Simulation summary

| Formula | Theory | Remark | Result |
|---|---|---|---|
| Pd₂B (010)/RuSb₂ (101) stack | r2SCAN+rVV10 | this method failed a lab check: work of separation | work of separation 2.19 J/m² |
| LaMg (100)/AgInTe₂ (001) stack | r2SCAN+rVV10 | this method failed a lab check: work of separation | work of separation 2.38 J/m² |
| PbSe (110)/InP (110) stack | r2SCAN+rVV10 | - | work of separation 0.98 J/m²; shortest distance across 2.70 Å; interface dipole -0.56 eV |
| Fm-3m Ir(111) on R-3m Pt3Te4(0001) | r2SCAN+rVV10 | - | work of separation 1.95 J/m²; shortest distance across 2.58 Å; contact potential 0.88 eV |
| V₃Sb (110)/Ti₃AlN (110) stack | r2SCAN+rVV10 | - | work of separation 5.51 J/m²; shortest distance across 2.44 Å; contact potential 0.40 eV |
| MgWO₄ (111̄)/InTaO₄ (111̄) stack | r2SCAN+rVV10 | - | work of separation 2.35 J/m²; shortest distance across 1.93 Å; interface dipole -0.19 eV |
| NbRu (110)/Al₄C₃ (0001) stack | r2SCAN+rVV10 | this method failed a lab check: work of separation | work of separation 2.39 J/m² |
| Cu(001) on TaN(10−10) (tungsten carbide structure) | r2SCAN+rVV10 | - | work of separation 2.11 J/m²; work of adhesion (at most twice the metal's surface energy) 2.11 J/m²; contact angle 88 degrees; spacing 1.90 Å |